Calculated properties

| compound | case | theory | remark | thermodynamically stable charge state for all Fermi levels in the gap of amorphous InGaZnO4 [e] |
|---|---|---|---|---|
| Ge replacing Ga, with added H, close to the interface of the a-SiO2/a-InGaZnO4 heterostructure, model no. 2 | 4.1 Å into the amorphous InGaZnO4 from interface 1 | HISS | one site in one model; shallow levels aren't counted | 2 |